gaseous AlF(NH2), name: amidofluoroaluminium by ωB97M-V//ωB97X-D3(BJ) -> Al 3s share of the orbital emptied by vertical ionization 52 %, Al 3p share of the orbital emptied by vertical ionization 24 %, F 2p share of the orbital emptied by vertical ionization 6 %, N 2p share of the orbital emptied by vertical ionization 5 %, share of the orbital emptied by vertical ionization that lies outside the free atoms' occupied shells 7 %, root-mean-square radius of the orbital emptied by vertical ionization 1.6 Å
gaseous AlMeCl, name: chloro(methyl)aluminium by ωB97M-V//ωB97X-D3(BJ) -> Al 3s share of the orbital emptied by vertical ionization 37 %, Al 3p share of the orbital emptied by vertical ionization 29 %, C 2p share of the orbital emptied by vertical ionization 12 %, Cl 3p share of the orbital emptied by vertical ionization 10 %, share of the orbital emptied by vertical ionization that lies outside the free atoms' occupied shells 7 %, root-mean-square radius of the orbital emptied by vertical ionization 1.9 Å
gaseous AlBr2, name: aluminium dibromide by ωB97M-V//ωB97X-D3(BJ) -> Al 3s share of the orbital emptied by vertical ionization 43 %, Br 4p share of the orbital emptied by vertical ionization 32 %, Al 3p share of the orbital emptied by vertical ionization 19 %, share of the orbital emptied by vertical ionization that lies outside the free atoms' occupied shells 6 %, root-mean-square radius of the orbital emptied by vertical ionization 2.0 Å
gaseous AlCl(NMe2), name: chloro(dimethylamido)aluminium by ωB97M-V//ωB97X-D3(BJ) -> Al 3s share of the orbital emptied by vertical ionization 43 %, Al 3p share of the orbital emptied by vertical ionization 28 %, Cl 3p share of the orbital emptied by vertical ionization 12 %, N 2p share of the orbital emptied by vertical ionization 5 %, share of the orbital emptied by vertical ionization that lies outside the free atoms' occupied shells 6 %, root-mean-square radius of the orbital emptied by vertical ionization 1.8 Å